Calculated properties

Task: estimate the HSE06 result for the Li_Ga–F_i center in gallium mononitride (GaN) (charge -2, spin 1/2, about Cs symmetry, nucleus: Li with 1 F at 1.76 Å and 3 N at 2.01 to 2.06 Å, part of the defect, 2.87 Å from the atom with the most spin).
Answer: smallest-magnitude principal value of the ⁷Li hyperfine tensor 1.64 MHz, A(⁷Li) principal value (middle in magnitude) -1.99 MHz and largest-magnitude principal value of the ⁷Li hyperfine tensor -2.64 MHz

Task: estimate the HSE06 result for the Li_Ga–V_O center in β-gallium sesquioxide (charge +1, spin 1/2, on the Ga site with 4 O at a mean 1.84 Å and the O site with 3 Ga at a mean 1.91 Å, about C1 symmetry, nucleus: Li with 3 O at 1.76 to 1.87 Å, part of the defect, 1.87 Å from the atom with the most spin).
Answer: smallest-magnitude principal value of the ⁷Li hyperfine tensor 2.47 MHz, A(⁷Li) principal value (middle in magnitude) -6.68 MHz and largest-magnitude principal value of the ⁷Li hyperfine tensor -7.63 MHz